Simulation summary

Nb₁₀CuAg [Cmmm], 1 + 1 superlattice by LDA → density of states within about 0.4 eV of the Fermi level 1.013 states/eV per atom
RhAl₂ [Fm-3m] by MS2 → density of states within about 0.4 eV of the Fermi level 0.454 states/eV per atom